{"compound": "HfSi5N8", "space_group": "R-3m, #166", "system": "lattice parameters set to GeSi5N8 values", "method": "DFT-r2SCAN", "me* [m_e]": 0.46}
{"compound": "HfTiSSe3", "space_group": "P3m1, #156", "system": "uniaxial [11-20] strain of +0.75%", "method": "PBE+D3(BJ)", "remark": "doubtful", "N(E) within ~0.2 eV of EF [states/eV per atom]": 0.154}
{"compound": "ordered W0.5Mo0.5N", "space_group": "Imm2, #44", "system": "+3.6% biaxial strain parallel to (001)", "method": "DFT-PBE", "volume [Å^3/atom]": 11}
{"compound": "Sc3LaC", "space_group": "Pm-3m, #221", "method": "DFT (LDA)", "volume [Å^3/atom]": 20}
{"compound": "ZnCdTe2", "space_group": "P-4m2", "system": "+2.4% biaxial strain in the (001) plane", "method": "PBEsol+D3(BJ)+U", "remark": "without LO-TO splitting", "top zone-centre optical mode [cm-1]": 179}
{"compound": "Si7C3", "space_group": "R3m, #160", "system": "-0.75% biaxial strain parallel to (0001)", "method": "DFT-PBE", "N(E) within ~0.2 eV of EF [states/eV per atom]": 0.221, "mean in-plane stress (negative in compression) [GPa]": -1.376}
{"compound": "ordered Sn0.4Ge0.2Si0.4", "space_group": "R3m, #160", "system": "-1% biaxial strain parallel to (0001)", "method": "DFT-PBEsol", "N(E) within ~0.2 eV of EF [states/eV per atom]": 0.047, "E_strain [meV atom⁻¹]": 2.486, "mean in-plane stress (negative in compression) [GPa]": -1.458}
{"compound": "PbSnBr2I2", "space_group": "Pm, #6", "system": "+1.6% biaxial strain parallel to (001)", "method": "rev-vdW-DF2", "lattice parameter a [angstrom]": 7.813, "unit cell dimension b [angstrom]": 4.519, "c [angstrom]": 32.94, "density [g cm⁻³]": 5.279, "avg. NN distance rNN [angstrom]": 3.095, "minimum distance from Sn to its nearest neighbors [angstrom]": 2.952}
{"compound": "RbNaLi2O2", "space_group": "Pmn21", "system": "+1.2% uniaxial strain along [001]", "method": "PBE+D4", "me* [m_e]": 0.46}
{"compound": "La2LuScO6", "space_group": "P-6m2, #187", "method": "DFT-HSE06", "theoretical minimum direct band gap [eV]": 5.087}
{"compound": "C2Si3", "space_group": "Cm, #8", "system": "uniaxial [100] strain of -2.4%", "method": "MACE-MPA-0 (machine-learned potential)", "volume [Å^3/atom]": 12}
{"compound": "GaAl2As3", "space_group": "Imm2, #44", "system": "pressurized to 6 GPa", "method": "HSE06@PBE", "theoretical minimum direct band gap [eV]": 2.355}